DFT results

La2BaSe4 [I-42d, tetragonal]; r2SCAN+rVV10 and r2SCAN; largest longitudinal component of the piezoelectric stress tensor in any direction: 0.34 C m⁻²; maximum longitudinal piezoelectric coefficient d_33*: 6.4 pC/N; largest shear piezoelectric strain coefficient: 11.2 pC/N; absolute value of the hydrostatic piezoelectric charge coefficient: 0.0 pC/N; maximum longitudinal piezoelectric voltage coefficient: 36.6 mV m/N; (k_t²)_max: 0.7 %
Ag3Gd2CsSe5 [Cmcm, orthorhombic]; r2SCAN+rVV10; 1D u_rms(Cs) at 0 K: 0.046 Å; 1D u_rms(Ag) at 0 K: 0.049 Å; 1D u_rms(Gd) at 0 K: 0.037 Å; 1D u_rms(Se) at 0 K: 0.043 Å
WZn2CaN4 [Pmn21, orthorhombic]; r2SCAN meta-GGA; computed minimum direct band gap: 3.15 eV; computed fundamental gap including spin–orbit effects: 2.70 eV
InBi3Te6 [R3m, rhombohedral]; r2SCAN+rVV10; rms displacement of Bi along c at 298 K: 0.133 Å; root mean square atomic displacement (Bi, ⊥ c, 298 K): 0.111 Å; rms displacement of In along c at 298 K: 0.169 Å; root mean square atomic displacement (In, ⊥ c, 298 K): 0.137 Å; rms displacement of Te along c at 298 K: 0.120 Å; root mean square atomic displacement (Te, ⊥ c, 298 K): 0.112 Å